Simulation summary

Crystal & Space group & Theory & Remark & Result \\
\hline
RuRh$_{3}$Pt$_{4}$ & P4/mmm & PET-OMAD-S (machine-learned potential) & doubtful: the cell is unstable against strain in DFT & elastic stiffness c11 240.9 GPa; elastic stiffness c12 356.7 GPa; elastic stiffness c13 182.3 GPa; elastic stiffness c33 549.8 GPa; elastic stiffness c44 169.1 GPa \\
Ca$_{2}$SnGeAs$_{4}$ & I$\bar{4}$ & PET-MAD-S 1.6 (machine-learned potential) & doubtful: the cell is unstable against strain in DFT & elastic stiffness c11 103.3 GPa; elastic stiffness c12 42.19 GPa; elastic stiffness c13 33.74 GPa; elastic stiffness c33 32.03 GPa; elastic stiffness c44 17.61 GPa \\
Zr3N2 & R3m & PET-MAD-S 1.6 (machine-learned potential) & doubtful: the cell is unstable against strain in DFT & elastic stiffness c11 256.4 GPa; elastic stiffness c12 49.64 GPa; elastic stiffness c13 66.28 GPa; elastic stiffness c33 272.0 GPa; elastic stiffness c44 -29.22 GPa \\
Au6TeO6 & R-3 & MACE-MPA-0 (machine-learned potential) & - & elastic stiffness c11 81.34 GPa; elastic stiffness c12 32.74 GPa; elastic stiffness c13 43.50 GPa; elastic stiffness c33 69.61 GPa; elastic stiffness c44 10.50 GPa \\
SrPdBr$_{6}$ & R$\bar{3}$m & rev-vdW-DF2 & - & elastic stiffness c11 13.39 GPa; elastic stiffness c12 7.16 GPa; elastic stiffness c13 18.38 GPa; elastic stiffness c33 53.17 GPa; elastic stiffness c44 19.42 GPa \\
HfCrSi$_{2}$C$_{4}$ & P3m1 & DFT-HSE06 & doubtful: the cell is unstable against strain in DFT & elastic stiffness c11 342.7 GPa; elastic stiffness c12 109.4 GPa; elastic stiffness c13 98.94 GPa; elastic stiffness c33 369.2 GPa; elastic stiffness c44 -13.59 GPa \\
Zn$_{5}$Ag & P4/mmm & PET-OMat-S (machine-learned potential) & - & elastic stiffness c11 90.76 GPa; elastic stiffness c12 54.13 GPa; elastic stiffness c13 57.07 GPa; elastic stiffness c33 75.55 GPa; elastic stiffness c44 -0.41 GPa \\
AgTaF$_{6}$ & R$\bar{3}$m & DFT-PBEsol & doubtful: the cell is unstable against strain in DFT & elastic stiffness c11 18.92 GPa; elastic stiffness c12 73.62 GPa; elastic stiffness c13 20.00 GPa; elastic stiffness c33 26.17 GPa; elastic stiffness c44 8.83 GPa \\
LiLaS$_{2}$ & R3m & DFT-PBEsol & doubtful: the cell is unstable against strain in DFT & elastic stiffness c11 81.02 GPa; elastic stiffness c12 27.83 GPa; elastic stiffness c13 9.57 GPa; elastic stiffness c33 71.18 GPa; elastic stiffness c44 -41.17 GPa \\
AgCuZnAl & F$\bar{4}$3m & PET-OMat-S (machine-learned potential) & - & elastic stiffness c11 99.50 GPa; elastic stiffness c12 103.8 GPa; elastic stiffness c44 53.28 GPa \\
SnSiAs2 & I-42d & DFT-PBEsol & doubtful: the cell is unstable against strain in DFT & elastic stiffness c11 107.0 GPa; elastic stiffness c12 68.94 GPa; elastic stiffness c13 37.06 GPa; elastic stiffness c33 39.16 GPa; elastic stiffness c44 17.08 GPa \\
CdAl$_{3}$N & Pm$\bar{3}$m & DFT-r2SCAN & doubtful: the cell is unstable against strain in DFT & elastic stiffness c11 90.79 GPa; elastic stiffness c12 101.5 GPa; elastic stiffness c44 -48.64 GPa \\
Ag2RhO2F & P-3m1 & SevenNet-0 (machine-learned potential) & doubtful: the cell is unstable against strain in DFT & elastic stiffness c11 112.1 GPa; elastic stiffness c12 94.95 GPa; elastic stiffness c13 70.99 GPa; elastic stiffness c33 95.22 GPa; elastic stiffness c44 -34.26 GPa \\
CsRb2TaSe4 & I-42m & DFT-PBEsol & doubtful: the cell is unstable against strain in DFT & elastic stiffness c11 34.81 GPa; elastic stiffness c12 3.62 GPa; elastic stiffness c13 3.30 GPa; elastic stiffness c33 35.81 GPa; elastic stiffness c44 -4.01 GPa \\
CuY$_{2}$S$_{3}$ & P$\bar{3}$m1 & DFT-PBEsol & doubtful: the cell is unstable against strain in DFT & elastic stiffness c11 134.7 GPa; elastic stiffness c12 83.02 GPa; elastic stiffness c13 67.27 GPa; elastic stiffness c33 136.0 GPa; elastic stiffness c44 -2.81 GPa \\
Ti$_{2}$Zn & P$\bar{6}$2m & HSEsol & doubtful: the cell is unstable against strain in DFT & elastic stiffness c11 50.24 GPa; elastic stiffness c12 154.7 GPa; elastic stiffness c13 127.1 GPa; elastic stiffness c33 148.1 GPa; elastic stiffness c44 50.76 GPa \\